Simulation summary

crystal, symmetry, system, theory, remark, DOS near EF (about ±0.2 eV) [states/eV per atom]
Mg₂In, "I4/mmm, No. 139", -, HSE06 hybrid DFT, doubtful, 0.308
V₄Cr, "R3̄m, No. 166", +1.5% shear deformation between [112̄0] and [0001], DFT-LDA, -, 1.394